{"compound": "gallium zinc oxide (amorphous, 5 Ga per 1 Zn)", "system": "Ga atom (bonded to 4 O; 3.88 Å from the defect) at an O vacancy holding one H (charge +1; as H on metal; the missing O was bonded to 3 Ga and 1 Zn; nearest metals Ga at 1.7 Å, Ga at 2.1 Å, Ga at 2.3 Å, Zn at 2.8 Å and Ga at 3.5 Å)", "method": "LAK on r2SCAN geometries", "remark": "such values missed their lab check; a learned potential made the glass", "quadrupole coupling C_Q of ⁷¹Ga [MHz]": 21.2}
{"compound": "amorphous form of Ga2O3", "system": "Ga atom (neighbours O at 1.85, 1.87, 1.87 and 1.90 Å; nearest metal Ga at 2.97 Å; 2.41 Å from the defect) at interstitial H (charge +1; as a hydroxyl; nearest metals Ga at 2.4 Å, Ga at 2.7 Å, Ga at 3.1 Å, Ga at 3.3 Å and Ga at 3.3 Å)", "method": "LAK on r2SCAN geometries", "remark": "such values missed their lab check; a learned potential made the glass", "quadrupole coupling C_Q of ⁷¹Ga [MHz]": 5.9, "field-gradient asymmetry η": 0.35}
{"compound": "gallium zinc oxide (amorphous, 1 Ga per 1 Zn)", "system": "Ga atom (with a share of the trapped electrons; neighbours O at 1.84, 1.97 and 1.98 Å; nearest metal Zn at 2.65 Å; 1.62 Å from the defect) at an O vacancy (charge 0; the missing O was bonded to 1 Ga and 3 Zn; nearest metals Zn at 1.6 Å, Ga at 1.6 Å, Zn at 1.8 Å, Ga at 3.0 Å and Zn at 3.0 Å)", "method": "HSE06 on r2SCAN geometries", "remark": "such values missed their lab check; a learned potential made the glass", "quadrupole coupling C_Q of ⁷¹Ga [MHz]": -24.7, "field-gradient asymmetry η": 0.57}
{"compound": "amorphous In-Ga-Zn oxide (In:Ga:Zn = 1:1:2)", "system": "Ga atom (bonded to 4 O; 3.65 Å from the defect) at an O vacancy with one H 3.1 Å away (charge -1; as H on metal; the missing O was bonded to 2 Ga and 1 Zn; the metals nearest to the vacant site are In at 1.8 Å, Zn at 2.1 Å, Ga at 2.7 Å, In at 3.0 Å and Ga at 3.1 Å)", "method": "HSE06 on r2SCAN geometries", "remark": "such values missed their lab check; a learned potential made the glass; it may ionize in a larger cell; metals trap two of the electrons, and in HSE06 such forms are almost never as stable as charge +1", "quadrupole coupling C_Q of ⁷¹Ga [MHz]": -34.0}